Q: What does DFT (LDA) give for AuAgIn4 [No. 123]?
A: The density of states within about 0.2 eV of the Fermi level is 0.351 states/eV per atom.

Task: estimate the DFT-r2SCAN result for a TiVFeCo(110) slab [No. 216] (t_film = 6.1 Å) (remark: doubtful).
Answer: density of states within about 0.2 eV of the Fermi level 0.804 states/eV per atom, spin polarisation near the Fermi level -17.87 % and largest spin moment on one atom 2.171 μB

Task: estimate the DFT-r2SCAN result for the (010) surface of AgCu5 [Amm2] (6.6 Å film).
Answer: density of states within about 0.2 eV of the Fermi level 0.267 states/eV per atom

Q: What does mBEEF give for Ti3Te2 [No. 139]?
A: The density of states within about 0.2 eV of the Fermi level is 0.751 states/eV per atom.

Task: estimate the HSE03 result for a Ta2Fe3Co(10-10) slab [No. 194] (t_film = 4.1 Å).
Answer: density of states within about 0.2 eV of the Fermi level 0.618 states/eV per atom, spin polarisation near the Fermi level -1.24 % and largest spin moment on one atom 3.254 μB

Task: estimate the HISS result for a La2Rh2Au(110) slab [No. 65] (t_film = 7.6 Å).
Answer: density of states within about 0.2 eV of the Fermi level 0.469 states/eV per atom

Task: estimate the DFT-r2SCAN result for the (110) surface of NbFe4Pt5 [P4/mmm] (7.7 Å film).
Answer: density of states within about 0.2 eV of the Fermi level 0.858 states/eV per atom, spin polarisation near the Fermi level -46.52 % and largest spin moment on one atom 3.434 μB

Q: What does r2SCAN+rVV10 give for MgAg4Al2 [No. 166]?
A: The density of states within about 0.2 eV of the Fermi level is 0.261 states/eV per atom.

Q: What does DFT-HSE06 give for Fe2CoPtNi2 [No. 99]?
A: The density of states within about 0.2 eV of the Fermi level is 0.403 states/eV per atom, the spin polarisation near the Fermi level is -45.68 % and the largest spin moment on one atom is 3.289 μB.

Task: estimate the HSE06+D3(BJ) result for a sheet of IrNiSe4 [C2/m] (3 layers).
Answer: density of states within about 0.2 eV of the Fermi level 0.391 states/eV per atom

Q: What does DFT-PBEsol give for a Se(110) slab [No. 63] (t_film = 8.7 Å) (remark: doubtful)?
A: The density of states within about 0.2 eV of the Fermi level is 0.532 states/eV per atom.

Q: What does DFT-HSE06 give for Ag5Sn [C2/m]?
A: The density of states within about 0.2 eV of the Fermi level is 0.211 states/eV per atom.

Q: What does vdW-DF3-opt1 give for the (10-10) surface of La3FeAl3Si2 [P-62m] (18.3 Å film)?
A: The density of states within about 0.2 eV of the Fermi level is 0.509 states/eV per atom.

Task: estimate the r2SCAN+SOC result for an Au3Cu2(001) slab [No. 12] (t_film = 13.4 Å).
Answer: density of states within about 0.2 eV of the Fermi level 0.303 states/eV per atom

Task: estimate the DFT-HSE06 result for a Hf3Ni2Si4(010) slab [No. 12] (t_film = 7.8 Å).
Answer: density of states within about 0.2 eV of the Fermi level 0.310 states/eV per atom

Q: What does r2SCAN+rVV10 give for the (110) surface of Ta3MnRu2 [P4/mmm] (4.3 Å film)?
A: The density of states within about 0.2 eV of the Fermi level is 0.687 states/eV per atom.

Task: estimate the DFT-HSE06 result for a TaMoSi(10-10) slab [No. 189] (t_film = 17.9 Å).
Answer: density of states within about 0.2 eV of the Fermi level 0.342 states/eV per atom

Task: estimate the DFT-HSE06 result for YTi2Ir2 [I4/mmm].
Answer: density of states within about 0.2 eV of the Fermi level 0.765 states/eV per atom

Task: estimate the DFT-PBEsol result for a Ni4InSb(110) slab [No. 63] (t_film = 10.9 Å).
Answer: density of states within about 0.2 eV of the Fermi level 0.701 states/eV per atom

Q: What does WC give for a slab model of the (110) surface of LaYRuCu (~7 Å thick)?
A: The density of states within about 0.2 eV of the Fermi level is 0.702 states/eV per atom.

Q: What does PBEsol+SOC give for Fe5Al4Si [P4/mmm]?
A: The density of states within about 0.2 eV of the Fermi level is 1.010 states/eV per atom, the largest spin moment on one atom is 0.756 μB and the largest orbital moment on one atom, in size is 0.041 μB.

Q: What does SOGGA give for the (100) surface of BaNi3Ga2 [P-1] (8.2 Å film)?
A: The density of states within about 0.2 eV of the Fermi level is 0.697 states/eV per atom.

Q: What does HISS give for Ca4LaSe5 [I4/mmm]?
A: The density of states within about 0.2 eV of the Fermi level is 0.130 states/eV per atom.

Q: What does DFT-HSE06 give for the (110) surface of HfFePtAl [F-43m] (8.7 Å film)?
A: The density of states within about 0.2 eV of the Fermi level is 0.233 states/eV per atom, the spin polarisation near the Fermi level is 40.30 % and the largest spin moment on one atom is 2.782 μB.

Task: estimate the DFT-HSE06 result for a Zr2Te(100) slab [No. 12] (t_film = 15.2 Å).
Answer: density of states within about 0.2 eV of the Fermi level 0.551 states/eV per atom

Task: estimate the DFT-HSE06 result for a Mg2RuSn(11-20) slab [No. 194] (t_film = 9.1 Å).
Answer: density of states within about 0.2 eV of the Fermi level 0.227 states/eV per atom

Task: estimate the DFT-HSE06 result for a TiPt2CuAl2(110) slab [No. 10] (t_film = 7.5 Å).
Answer: density of states within about 0.2 eV of the Fermi level 0.449 states/eV per atom

Q: What does DFT-HSE06 give for a NiAu5(100) slab [No. 12] (t_film = 4.4 Å) (remark: doubtful: the cell's symmetry or starting geometry may have kept it from a lower structure)?
A: The density of states within about 0.2 eV of the Fermi level is 0.343 states/eV per atom.

Q: What does BEEF-vdW give for Zr2BTe [No. 194]?
A: The density of states within about 0.2 eV of the Fermi level is 0.524 states/eV per atom.

Task: estimate the rev-vdW-DF2 result for Sc6AgTe2 [P-62m].
Answer: density of states within about 0.2 eV of the Fermi level 1.162 states/eV per atom

Task: estimate the DFT-HSE06 result for Pd2NiTe6 [No. 162] (remark: doubtful).
Answer: density of states within about 0.2 eV of the Fermi level 0.334 states/eV per atom

Q: What does BEEF-vdW give for the (10-10) surface of Zr3NiCu2Al3 [P-62m] (5.6 Å film)?
A: The density of states within about 0.2 eV of the Fermi level is 1.036 states/eV per atom.